An O atom (neighbours Zn at 1.98 Å (which has 4 O), In at 2.11 Å (6 O), In at 2.14 Å (3 O); 3.4 Å from the defect) at an O vacancy holding one H (charge 0; as H on metal; the missing O was bonded to 2 In and 1 Ga; nearest metals Ga at 1.6 Å, In at 1.7 Å, Ga at 3.3 Å, In at 3.4 Å and Zn at 3.5 Å) in amorphous multicomponent oxide with In, Ga and Zn cations in a mole ratio of 2:1:2 was studied in HSE06 on r²SCAN geometries (remark: a learned potential made the glass; it may ionize in a larger cell; this form is never the stable one in HSE06), where its net s spin on the atom (in its PAW sphere) equals 0.005 electrons and its net p spin on the atom (in its PAW sphere) equals 0.067 electrons.
an extra Ir atom in amorphous LaAlO3 (charge +3, Fermi level at mid-gap, mean over cells' lowest sites) was studied in r²SCAN+rVV10 on r²SCAN geometries (remark: not checked against measurements; a learned potential made the glass), where its solution energy (against bulk Ir) equals 4.02 eV and its solution energy (against a free Ir atom) equals -3.56 eV.
Within r²SCAN+rVV10//rev-vdW-DF2, SiClF₃(a) → SiF₃(a) + Cl(a) on Ti₅Si₃(0001)-Si/Ti (remark: the same calculation in rev-vdW-DF2 missed its lab check; run without spin, with rev-vdW-DF2's change with spin added; the program warned about an electronic state) is found to have an activation barrier from the adsorbed reactant of 0.60 eV and an energy of the transition state relative to the gas-phase reactant of -1.39 eV.
Within r2SCAN meta-GGA, Ta-site Bi in amorphous TaN (site average) (remark: not checked against measurements; a learned potential made the glass; some hops differ from the host atom's; only 1 site gave a value; sites were chosen for an easy hop of the host's atom) is found to have a binding energy to a neighbouring Ta vacancy (positive if they attract) of 0.97 eV.
Within PBEsol on HSE06 geometries, Be on B's site next to Si on B's site in h-BN (P63/mmc) (at the measured lattice, charge +1, spin 1/2, about C1 symmetry, nucleus: N with 2 B at 1.45 to 1.46 Å and 1 Be at 1.58 Å, with the most spin) is found to have an isotropic ¹⁴N hyperfine coupling a of 6.67 MHz, an axial ¹⁴N hyperfine coupling b (A∥ = a + 2b) of 14.9 MHz, a quadrupole coupling eQVzz/h of ¹⁴N of 3.42 MHz and a net spin on the atom (in its Voronoi cell) of 0.308 electrons.
An In atom (neighbours O at 2.04, 2.05, 2.10 and 2.28 Å; nearest metal Ga at 3.07 Å; 2.33 Å from the defect) at an O vacancy with one H 3.4 Å away (charge 0; as H on metal; the missing O was bonded to 3 In and 1 Ga; the metals nearest to the vacant site are In at 1.6 Å, Ga at 2.2 Å, In at 2.3 Å, In at 3.3 Å and Ga at 3.6 Å) in In-Ga-O in the amorphous phase (In:Ga at. ratio 1:1) was studied in r2SCAN meta-GGA (remark: a learned potential made the glass; this form is never the stable one in HSE06), where its net s spin on the atom (in its PAW sphere) equals 0.025 electrons, its net p spin on the atom (in its PAW sphere) equals 0.034 electrons and its net d spin on the atom (in its PAW sphere) equals 0.013 electrons.
SiH₂I₂ on Si-terminated PtSi(011) (cell axes b < a < c) pre-covered with 10.1 F/nm² (A = 1.58 nm²) was studied in rev-vdW-DF2 (remark: the surface itself rearranges; the layer rearranges into a lower form than its reference; an adsorbed state may be short-lived; it may split as it lands; the layer has a lower arrangement that the search missed; may include a further rebuilding of the surface), where its net Bader charge on the adsorbate equals 0.08 e, its work function change on adsorption equals -0.03 eV and its highest harmonic wavenumber of the adsorbate equals 2191 cm-1.
initially bare NbN(100), after replacing 2.6 N per nm² by O (0.78 nm² cell) was studied in r²SCAN+rVV10 (remark: a rebuilt layer, which a real surface needn't reach; from a provisional projection), where its mean ICOHP of the intact back bonds to N before the modification (surface Nb bonded to 1 O of the added atoms) equals -3.55 eV and its mean ICOHP of the intact back bonds to N after the modification (surface Nb bonded to 1 O of the added atoms) equals -3.90 eV.
One impact of a neutral 15 eV Ar atom on bare amorphous InGaZnO₄ (perpendicular impact on a slab at 0 K, lateral offsets of 0.86 Å from O lying 2.0 Å below the uppermost host atom and 1.02 Å from Zn lying 2.0 Å below it, depth negative above that atom) was studied in r²SCAN molecular dynamics (remark: one trajectory, not a mean; a learned potential made the glass), where its distance from the projectile to its nearest atom (at 1.3 fs) equals 3.87 Å, its distance from the projectile to its nearest atom (at 8.9 fs) equals 3.24 Å, its distance from the projectile to its nearest atom (at 16.6 fs) equals 2.63 Å, its distance from the projectile to its nearest atom (at 24.4 fs) equals 2.08 Å, its distance from the projectile to its nearest atom (at 34.2 fs) equals 1.66 Å and its distance from the projectile to its nearest atom (at 38.6 fs) equals 1.72 Å.
the gas-phase protolysis ScCp2Cl + HCOOH → Sc(HCOO)Cp2 + HCl was studied in PW6B95-D3(BJ)//ωB97X-D3(BJ) (remark: the same calculation in ωB97M-V missed its lab check on transition metals' reaction enthalpies), where its reaction enthalpy at 298 K equals -28.9 kJ/mol.
a Ge vacancy near the interface of HfO2 on Ge(001) (3.2 Å into the Ge from interface 1, the upper (001) face of Ge against HfO2, at a site bonded to 4 Ge) was studied in HSE06 hybrid DFT (remark: one site in one model; includes a wider rearrangement of the stack; an unsure charge correction; this method missed its lab check), where its transition level above valence band of Ge (+2/+1) equals 0.55 eV, its transition level below conduction band of Ge (+2/+1) equals 0.11 eV, its transition level above valence band of amorphous HfO2 (+2/+1) equals 2.40 eV and its transition level below conduction band of amorphous HfO2 (+2/+1) equals 3.15 eV.
Within r²SCAN on HSE06 geometries, Ca on Al's site in alpha-Al2O3 (R-3c) (charge +2, spin 3/2, about C3 symmetry, nucleus: O with 4 Al at 1.85 to 1.99 Å, 2.65 Å from the atom with the most spin, mean of 3 alike) (remark: the ground state is unsure; in a test radical the isotropic part was over 25% off the all-electron value) is found to have an isotropic ¹⁷O hyperfine coupling a of -1.44 MHz and an axial ¹⁷O hyperfine coupling b (A∥ = a + 2b) of -1.89 MHz.
the Pt_6 cluster supported on bare rutile TiO₂(110) (not reacted with the substrate) was studied in rev-vdW-DF2 (remark: the same calculation in r2SCAN+rVV10 missed its lab check; depends on the slab's thickness), where its energy of the heaped or upright form less the flat-lying form equals -0.03 eV.
An O atom (bonded to 4 In; 3.29 Å from the defect) at interstitial H (charge +1; as a hydroxyl; nearest metals Zn at 2.5 Å, In at 2.8 Å, In at 2.9 Å, In at 2.9 Å and In at 3.0 Å) in amorphous In-Ga-Zn oxide (In:Ga:Zn = 10:1:1) was studied in r2SCAN meta-GGA (remark: not checked against measurements; a learned potential made the glass; without the cell's charged background, about 0.2 eV higher per unit of positive charge; with the core hole its sign may differ), where its initial-state O 1s binding-energy shift (relative to its element's mean in the defect-free film) equals -0.10 eV and its initial-state O 1s binding-energy shift (relative to the same atom without the defect) equals 0.14 eV.
Within r²SCAN+rVV10, La,Gd-codoped polar orthorhombic (Pca2_1) Hf₀.₅Zr₀.₅O₂ with La on 6.25% and Gd on 6.25% of the cation sites and compensating vacancies on 3.12% of the O sites (zero external stress, random alloy modelled by one Hf₁₄Zr₁₄La₂Gd₂O₆₂ SQS) is found to have an effective coordination number of La of 7.0, a mean bond length of La of 2.414 Å, an effective coordination number of Hf of 6.5, a mean bond length of Hf of 2.124 Å, an effective coordination number of Zr of 6.5 and a mean bond length of Zr of 2.145 Å.
a single Ti adatom on free-standing pristine monolayer 1H-WSe₂ under 4% biaxial tensile strain was studied in rev-vdW-DF2 on r²SCAN+rVV10 geometries (remark: the same calculation in r2SCAN+rVV10 missed its lab check; at its deepest site the atom has taken the place of one W, which it pushed off), where its binding energy (at its deepest site, against the free atom, positive if bound) equals 4.09 eV.